Computed values

Q: What does r2SCAN+rVV10 give for an F atom (in FN; bonded to N) of reacted NF3 (split into FN (on Ge and Si), F (on Si) and F (on Ge)) on bare Si0.5Ge0.5(100), with buckled dimers (p(2×2)) (coverage 0.82 per nm²) (remark: one random arrangement of the alloy; other products may be lower)?
A: The r(F-N) is 1.48 angstrom and the vertical offset Δz from the highest non-H atom of the pre-adsorption surface is 1.2 angstrom.